DFT results

Q: What does GGA-PBEsol give for Au$_\text{i}$ in wurtzite gallium nitride [No. 186] (in the lowest form on its migration path) (remark: not checked against measurements)?
A: The relaxation volume (charge +1, Fermi level at the valence band top) is 23.4 Å³ and the relaxation volume (charge +1, Fermi level at the conduction band bottom) is 29.0 Å³.

Task: estimate the r2SCAN+rVV10 result for the band of the symmetric B-H stretch of BH2 bonded to two Si (one mode per cell) at the reacting site after the step BH3(g) + H* → BH2* + H2(g) (at a surface Si atom) on H-capped (001) face of silicon with 2×1 periodicity (2.4 nm² cell) (remark: the product may have lower forms).
Answer: mean length of the stretching bonds 1.206 Å and Cartesian force constant between the bond's two atoms (along the bond) 20.1 eV/Å²

Q: What does harmonic transition-state theory on r2SCAN+rVV10//rev-vdW-DF2 give for the splitting of adsorbed CHCHCH into adsorbed CHCCH and one hydrogen adatom on the silicon-terminated (10-11) plane of hexagonal MoSi$_2$ (remark: the same calculation in rev-vdW-DF2 missed its lab check on barriers)?
A: The log10 of the forward rate constant in s⁻¹ (200 °C) is 1.9, the log10 of the forward rate constant in s⁻¹ (300 °C) is 3.9, the log10 of the forward rate constant in s⁻¹ (400 °C) is 5.3 and the log10 of the backward rate constant in s⁻¹ (300 °C, per site at unit coverages) is 3.8.

Task: estimate the r²SCAN result for an In atom (bonded to 6 O; 3.06 Å from the defect) at interstitial H (charge -1; as a hydroxyl; nearest metals Ga at 2.7 Å, In at 2.7 Å, In at 2.8 Å, In at 2.9 Å and In at 3.1 Å) in amorphous In-Ga-Zn oxide (In:Ga:Zn = 2:2:1) (remark: not checked against measurements; a learned potential made the glass; metals trap two of the electrons, and in HSE06 such forms are almost never as stable as charge +1; without the cell's charged background, about 0.2 eV higher per unit of positive charge; with the core hole its sign may differ).
Answer: initial-state In 1s binding-energy shift (relative to its element's mean in the defect-free film) 0.07 eV and initial-state In 1s binding-energy shift (relative to the same atom without the defect) 0.12 eV

Task: estimate the transition-state theory on r2SCAN-D4//PBE0-D3(BJ) result for the gas-phase reaction Ga(NEtMe)3 + H2S → Ga(NEtMe)2(SH) + HNEtMe (remark: not checked against measurements; the reactants first form a complex; the barrier from the reactants' complex may be much higher).
Answer: log10 of the rate per molecule in s⁻¹ under 100 Pa of the co-reactant (200 °C) 3.5, log10 of the rate per molecule in s⁻¹ under 100 Pa of the co-reactant (300 °C) 3.2 and log10 of the rate per molecule in s⁻¹ under 100 Pa of the co-reactant (400 °C) 2.9

Task: estimate the CCSD(T)//ωB97X-D3(BJ) result for the dissociative attachment process e + MgClI → Cl + MgI⁻ in the gas phase (remark: not checked against measurements).
Answer: thermochemical threshold energy at 0 K 2.93 eV

Task: estimate the r2SCAN+rVV10 with HSE06 band edges result for Ru$_\text{i}$ in wurtzite cadmium sulfide [No. 186] (remark: a lower state may be missing; such peaks were too low in GaN).
Answer: emission peak if radiative (hole capture at charge 0) 1.36 eV

Task: estimate the DFT-LDA result for rutile TiO2 with 1 Hf for Ti in 8 formula units ((110) film clamped to the lattice of MoO2, space group Cm, the ideal rutile cell's axes a ≤ b) (remark: not checked against measurements; for one orientation of the dopants; the cell is polar, so this may be a frozen ferroelectric's response; undoped rutile TiO2 comes out much too soft; includes local shifts around the defects).
Answer: ionic polarization from formal charges 5.3 μC/cm²